DFT results

compound  case  functional  remark  core-level O 1s binding energy (from the vacuum level of the adsorbate-free surface, calibrated to one measured line) [eV]  core-level O 1s binding-energy shift (relative to the substrate's own line) [eV]
hydroxylated rutile SnO2(110), with 4.7 terminal OH and 4.7 bridging OH per nm²  O atom (in C2H8NOSn; bonded to H and Sn) of the adsorbed product of the step (O)2Sn(NMe2)2* + H2O → (O)2Sn(NMe2)(OH)* + HNMe2 (earlier: Sn(NMe2)4 binds at O-H and loses NMe2 as HNMe2, then the grafted group loses NMe2 as HNMe2 to another O-H), coverage 0.78 per nm²  PBEsol ΔSCF on r2SCAN+rVV10 geometries  its lab check passed, but had no case like this; one NMe2 had taken a further hydrogen beforehand, which the equation doesn't show; the product may have lower forms  536.96  1.01
hydroxylated monoclinic HfO2(-111) surface (2.3 terminal OH/nm², 2.3 bridging OH/nm²)  surface O atom (bonded to Hf, and to Hf of the adsorbate; 0.1 Å above the adsorbate-free surface's top heavy atom) beside reacted Hf(NEt2)4 (turned into C16H41HfN4 (with H from the slab, on O)), coverage 0.57 per nm²  HSE06 ΔSCF on r2SCAN+rVV10 geometries  its lab check passed, but had no case like this; other products may be lower  533.90  -1.30